Q: What does r2SCAN ΔSCF on r2SCAN+rVV10 geometries give for a surface Ru atom (bonded to 9 Ru, and to O of the adsorbate; 1.2 Å below the adsorbate-free surface's top heavy atom) beside intact adsorbed CO2 on O(2×2)/Ru(0001) surface with hcp-site O at 1/4 ML coverage (coverage 0.99 per nm²)?
A: The EB(Ru 3d5/2) (EF = 0, calibrated to one experimental line) is 279.59 eV, the ruthenium 3d5/2 core-electron binding energy shift (ΔCEBE) from the same level in the substrate is -0.41 eV, the ΔBE_initial(Ru 3d5/2) vs. substrate peak is -0.36 eV and the final-state contribution to the Ru 3d5/2 core-level shift relative to the substrate peak is -0.05 eV.

Q: What does r2SCAN ΔSCF on r2SCAN+rVV10 geometries give for a surface Ru atom (bonded to 6 Al and 4 Ru, and to 2 C and Co of the adsorbate; 0.1 Å above the adsorbate-free surface's top heavy atom) beside reacted dicobalt hexacarbonyl tert-butylacetylene (split into C10H9Co2O4 (on Al and Ru), 2 × CO (on Ru) and H (on Ru)) on bare, unpassivated (110) RuAl (coverage 1.00 per nm²) (remark: its lab check passed, but had no case like this; its calibration, in a metal, may not carry over; other products may be lower)?
A: The EB(Ru 3d5/2) (EF = 0, calibrated to one experimental line) is 279.37 eV.